Compound; Symmetry; System; Method; Result
Pt₄BSi; C2/m, monoclinic; -; r2SCAN; "cell parameter a 5.546 Å; lattice parameter b 5.540 Å; c 5.558 Å; mass per unit volume 15.99 g/cm³; avg. NN distance rNN 2.270 Å; angle β between the conventional lattice vectors a and c 94.69 degrees"
Ta2NbSe4; Pm; on the lattice of Ta2NbTe4; optPBE-vdW; N(E) within ~0.4 eV of EF 0.627 states/eV per atom